DFT results

Formula & Space group & System & Functional & Remark & Result \\
\hline
hexagonal intermetallic Er$_6$MnBi$_2$ & P$\bar{6}$2m & - & r2SCAN & - & minimum site-exchange energy of two unlike atoms 2.00 eV \\
K2PbTe2 & P21/c & - & r2SCAN+rVV10 & - & magnetic moment per atom 0.00 μ_B/atom \\
tetragonal BaLa$_2$Sc$_2$O$_7$ (barium lanthanum scandium oxide) & I4/mmm & (1 1 0)-oriented surface & r2SCAN & - & surface energy 1.18 J/m² \\
orthorhombic intermetallic Ti$_3$MoRh & Cmcm & - & r2SCAN & - & incompressibility 140 GPa \\
Ti3GeO8 & C222 & (101) surface & band alignment (HSE06, as a correction to r2SCAN) & about 1.0 eV more on a face of like energy & HSE06 conduction band offset relative to GaAs -0.41 eV; lower of the electron and hole barriers from GaAs (HSE06, most stable facet) -0.41 eV \\
triclinic K$_4$UO$_5$ (potassium uranium oxide) & P$\bar{1}$ & ($\bar{1}$ 1 1)-oriented surface & r2SCAN & - & surface energy 0.44 J/m² \\
trigonal Sc$_6$Zr$_2$N (scandium zirconium nitride) & P$\bar{3}$m1 & - & r2SCAN & - & largest atomic magnetic moment 0.72 Bohr magnetons; saturation magnetization 0.31 T; absolute DOS spin polarization at E$_F$ 76 % \\
tetragonal intermetallic La$_2$Cu$_2$Ag & P4/mbm & - & r2SCAN & - & magnetic moment per atom 0.00 μ_B/atom \\
rhombohedral NaAu$_{31}$S$_{16}$ (sodium gold sulfide) & R$\bar{3}$m & - & B3LYP & - & calculated band gap with SOC 2.95 eV; crystallographic density D$_x$ 8.65 g/cm³; E$_{hull}$ (compound itself excluded from the hull) 3 meV per atom \\
monoclinic Li$_4$Sn$_3$Se$_8$ (lithium tin selenide) & C2/m & - & r2SCAN & - & average volume per atom 22.4 Å^3/atom \\
InAl16Sb15O48 & R3 & - & optB86b-vdW & - & crystallographic density D$_x$ 4.64 g/cm³; E$_{hull}$ (compound itself excluded from the hull) 36 meV per atom \\
tetragonal Ag$_2$BeSnSe$_4$ (silver beryllium tin selenide) & I$\bar{4}$2m & - & HSE06 & - & calculated band gap 0.73 eV \\